First-principles data

Within GGA-PBEsol, LiInP (P-3m1) (remark: doubtful) is found to have a static εr of 16.0.
Within optB86b-vdW, monoclinic Pb₂SeTe (C2/m) (remark: doubtful: it includes the strain energy of another functional's geometry) is found to have a formation energy of -0.47 eV/atom.
triclinic SrCaSb₄ (P-1) (+0.5% biaxial strain in the (001) plane) was studied in GGA-PBEsol, where its lowest Γ-point phonon frequency excluding acoustic modes (imaginary reported as negative) equals 38.78 cm-1.
Fe5Al2 (R-3m) was studied in GGA-PBEsol, where its magnetic moment per atom equals 1.43 μB/atom.
Within HSE, CaZnSi2 (R-3m) (on the lattice of CaZnGa2) is found to have a theoretical band gap of 0.00 eV.
Within PET-OMAD-S (machine-learned potential), rhombohedral HgIn₂Se₂ (R-3m) (remark: doubtful: it relaxed to a cell whose proportions differ from the given one's by over 8%; without LO-TO splitting) is found to have a maximum zone-center phonon frequency (no LO-TO splitting) of 219 cm-1.
orthorhombic TaSi (Immm) was studied in r²SCAN, where its a-axis length equals 3.385 angstrom, its length of lattice vector b equals 4.968 angstrom, its c-axis length equals 7.784 angstrom, its mass density equals 10.61 g/cm3 and its ⟨dNN⟩ equals 2.501 angstrom.
Within SevenNet-0 (machine-learned potential), tetragonal Mg₉InAl₂ (P4/mmm) is found to have a bulk modulus B0 of 41 GPa.
hexagonal TiCd₂ (P6/mmm) was studied in LDA, where its average volume per atom equals 18.0 Å³ per atom.
tetragonal HfRu₂As₂ (I4/mmm) (on the lattice of HfRu2P2) was studied in PET-MAD-S 1.6 (machine-learned potential), where its lowest Γ-point phonon frequency excluding acoustic modes (imaginary reported as negative) equals 101.0 cm-1.
Within AM05, trigonal Sc₂InAl₃N₆ (P-3m1) is found to have an electron band mass of 0.44 m0.
HgCdSe2 (R3m) was studied in r²SCAN (remark: without LO-TO splitting), where its maximum zone-center phonon frequency (no LO-TO splitting) equals 186 cm-1.
tetragonal BaTiN₂ (I-42d) was studied in r²SCAN, where its formation energy equals -1.47 eV/atom.
orthorhombic IrRuO₄ (Cmmm) (1 + 1 superlattice) was studied in HISS, where its theoretical band gap equals 0.00 eV.
NiAs-type PtSn (P6₃/mmc) (+0.75% biaxial strain in the (0001) plane) was studied in PET-OMat-S (machine-learned potential), where its strain energy Es equals 1.674 meV per atom and its half-trace of the in-plane stress tensor (compression negative) equals 1.644 GPa.
Within HISS, Zr3Zn (Pmmm) is found to have a lowest Γ-point phonon frequency excluding acoustic modes (imaginary reported as negative) of 112.9 cm-1.
orthorhombic HfTe (Pnma) was studied in GGA-PBEsol (remark: without LO-TO splitting), where its maximum zone-center phonon frequency (no LO-TO splitting) equals 181 cm-1.
Within r2SCAN-L, ScAgZn2 (Fm-3m) is found to have a density of states within about 0.2 eV of the Fermi energy of 0.384 states/eV per atom and an average band velocity magnitude at EF of 5.856 10⁵ m/s.
Within PBEsol+D3, cubic barium hexafluorostannate (Fm-3m) (-1.6% biaxial strain in the (001) plane) is found to have a lowest Γ-point phonon frequency excluding acoustic modes (imaginary reported as negative) of -59.90 cm-1.
orthorhombic titanium(IV) oxide (Pna2₁) (-2% uniaxial strain along [010]) was studied in GGA-PBEsol, where its average ε∞ equals 3.208 and its directionally averaged long-wavelength refractive index equals 1.791. As measured, unstrained TiO2 (anatase, I41/amd) has a refractive index of 2.554 (at 589 nm). As measured, unstrained TiO2 (rutile, P42/mnm) has an electronic permittivity of 7.33 (low temperature).
orthorhombic Nb₂Ni (Fmmm) was studied in GGA-PBEsol, where its density of states within about 0.2 eV of the Fermi energy equals 0.813 states/eV per atom and its average band velocity magnitude at EF equals 4.551 10⁵ m/s.
Within HSEsol, monoclinic K₂GaBC₂ (C2/m) is found to have a density of states within about 0.4 eV of the Fermi energy of 0.049 states/eV per atom and an energy relative to the composition-weighted average of KBC and KGaC in their P63/mmc forms of 122.6 meV per atom.
Within PET-OMAD-S (machine-learned potential), tetragonal SrAg₂S₂ (I4₁/amd) is found to have a formation energy of -0.89 eV/atom.
Ga4BP4Sb (R3m) (at 12 GPa) was studied in LDA, where its theoretical band gap equals 0.00 eV.